First-principles data

crystal  case  method  remark  In 1s binding energy shift without final-state effects, relative to the In average in the defect-free film [eV]  initial-state In 1s core-level shift (CLS) from the same atom's binding energy in the pristine structure [eV]
a-InGaZnO4 (cooling rate 3 K/ps)  In atom (bonded to 6 O; 3.91 Å from the defect) at interstitial H (charge +1; as a hydroxyl; nearest metals Zn at 2.4 Å, In at 2.7 Å, Zn at 2.9 Å, Ga at 3.0 Å and Zn at 3.0 Å)  DFT (r2SCAN)  not checked against measurements; a learned potential made the glass; includes a lasting rearrangement of the glass; without the cell's charged background, about 0.2 eV higher per unit of positive charge; with the core hole its sign may differ  -0.49  0.01